First-principles data

Q: What does PBEsol give for YTiTaO6 (yttrium titanium tantalate) (P-31c, #163)?
A: The shear modulus (Hill average) is 75.83 GPa, the Young's modulus (Hill average) is 197.3 GPa, the elastic constant C11 is 320.8 GPa, the elastic constant C12 is 150.0 GPa and the elastic constant C13 is 108.8 GPa.

Task: estimate the PBEsol result for Rh4NiCu5 (P3m1, #156).
Answer: net moment 0.11 μB/atom

Q: What does LDA give for P2Se3 (diphosphorus triselenide) (P-3m1, #164) (remark: doubtful: the gap is so narrow that the bands may be crossed or inverted)?
A: The computed band gap is 0.04 eV.

Task: estimate the RPA@r²SCAN result for PdSi2 (I4/mmm, #139).
Answer: energy relative to the C2/m structure 247.6 meV/atom

Task: estimate the HSE06 result for PtCd3 (I4/mmm).
Answer: elastic constant C13 86.42 GPa, elastic constant C33 136.4 GPa, elastic constant C44 46.87 GPa and Poisson's ratio (Hill average) 0.365

Task: estimate the PBEsol+SOC result for ScAlSi2 (P-3m1, #164) (keeping the LaAlSi2 lattice) (remark: doubtful).
Answer: density of states within about 0.2 eV of the Fermi level 0.386 states/eV per atom

Task: estimate the HSE06 result for RhNi3Al4 (P4/mmm, #123).
Answer: energy of formation -0.85 eV/atom

Q: What does RPA@PBEsol give for IrCo2Ni (I4/mmm, #139) (remark: doubtful: it includes the strain energy of another functional's geometry)?
A: The energy of formation is 0.09 eV/atom.

Q: What does PET-OMat-S (machine-learned potential) give for PdSi3 (Pmmn, #59)?
A: The volume is 15.1 Å³/atom.

Task: estimate the HSE06 result for ordered CdS0.6Te0.4 (Imm2, #44).
Answer: longest distance from Cd to its first shell of neighbours 2.829 Å

Q: What does LDA give for Au3AsSe4 (P-43m, #215)?
A: The energy of formation is 0.12 eV/atom.

Task: estimate the PBEsol result for MgZnSe2 (P-6m2) (+3% uniaxial strain along [0001]).
Answer: mean transverse strain -0.628 %

Task: estimate the PBEsol result for TiSi3NbC5 (P3m1, #156) (uniaxially strained by +1% along [0001], zero transverse strain).
Answer: density of states within about 0.2 eV of the Fermi level 0.316 states/eV per atom, energy relative to the unstrained cell 1.254 meV/atom and uniaxial stress, positive in tension 3.724 GPa

Task: estimate the PBEsol result for Sr3Fe2SnS9 (P-3m1, #164).
Answer: density of states within about 0.4 eV of the Fermi level 0.641 states/eV per atom, spin polarisation near the Fermi level -11.27 % and largest spin moment on one atom 2.121 μB

Q: What does HSE06 give for Sr2VO4 (I4/mmm) (on the lattice of Sr2SiO4)?
A: The largest spin moment on one atom is 1.005 μB.

Q: What does GLLB-SC give for SrCaMgPAs (Cmc2_1, #36) (+2.4% (100) biaxial strain)?
A: The mean electron mass is 0.41 m_e.

Q: What does HSE06 give for CoPtNi2Si4 (I4mm)?
A: The volume is 11.9 Å³/atom.

Q: What does HSE06+D3 give for OsN3O3Br (P6_3mc, #186)?
A: The computed smallest direct gap is 2.158 eV.

Q: What does r²SCAN give for Nb5Se4 (I4/m, #87)?
A: The density of states within about 0.2 eV of the Fermi level is 0.512 states/eV per atom.

Q: What does PET-MAD-S 1.6 (machine-learned potential) give for ordered In0.75Ga0.25P0.25Sb0.75 (Pm, #6)?
A: The elastic Debye temperature is 224.5 K.

Q: What does PBEsol give for MnNi7 (Fm-3m, #225) (under an applied pressure of 16 GPa)?
A: The volume is 10.0 Å³/atom.

Task: estimate the WC result for Co2AgNi5 (P2) (+1.5% biaxial strain in the (001) plane, other dimensions held).
Answer: density of states within about 0.2 eV of the Fermi level 1.298 states/eV per atom, spin polarisation near the Fermi level -74.25 % and largest spin moment on one atom 1.796 μB

Task: estimate the LDA result for Na3TaSe4 (I-42m, #121).
Answer: elastic constant C33 27.88 GPa, elastic constant C44 2.82 GPa, Poisson's ratio (Hill average) 0.436, longitudinal speed of sound in a polycrystal 2.711 km/s, transverse speed of sound in a polycrystal 0.910 km/s and elastic Debye temperature 99.00 K

Q: What does optPBE-vdW give for SrPbCl6 (R-3, #148)?
A: The energy of formation is -1.50 eV/atom.